Crystal & Space group & Case & Theory & Remark & Substitution energy [eV] \\
\hline
bcc Cr & - & Pb(Cr) center, substituted fraction x = 1/32 & DFT-PBEsol & doubtful: two programs disagree under PBEsol & 3.24 \\
NZn3Zr3 & Fd-3m & Al(Zn) center (12-fold site), substituted fraction x = 1/12 & DFT-r2SCAN & - & -0.44 \\
C5Si3TiW & P3m1 & B(C) center (next to 1 Si and 3 Ti), substituted fraction x = 1/20 & rev-vdW-DF2 & doubtful: it includes the strain energy of another functional's geometry & 1.68 \\
Co2Ga4Zr3 & P-6 & Mn(Co) center (next to 3 Ga and 6 Zr), substituted fraction x = 1/6 & DFT-HSE06 & - & 1.71 \\
AgZn2Zr & P4/mmm & W(Zr) center, substituted fraction x = 1/8 & DFT-HSE06 & doubtful: it includes the strain energy of another functional's geometry & 1.48 \\
RhTa2V & P4_2/mmc & W(Ta) center, substituted fraction x = 1/16 & r2SCAN+SOC & doubtful: it includes the strain energy of another functional's geometry & 0.48 \\
Al3Cu2 & P-3m1 & Pb(Cu) center, substituted fraction x = 1/12 & r2SCAN-L & - & 3.43 \\
Hg3Y & P6_3/mmc & Au(Hg) center, substituted fraction x = 1/18 & DFT-HSE06 & - & -0.31 \\
Ba2CaYTe4 & P2/m & Zr substituting for Y, 1 in 4 & r2SCAN+rVV10 & doubtful: it includes the strain energy of another functional's geometry & 2.28 \\
Ga2NbV2 & P4/mbm & Fe(V) center, substituted fraction x = 1/12 & DFT-PBEsol & - & 0.73 \\
Ge3Se2Sn3Te4 & P1 & Ga(Ge) center (site 3 of 3), substituted fraction x = 1/6 & DFT-HSE06 & doubtful: it includes the strain energy of another functional's geometry & -0.22 \\
Ir3RhSr2 & R-3m & Eu(Sr) center, substituted fraction x = 1/8 & DFT-PBEsol & - & -1.03 \\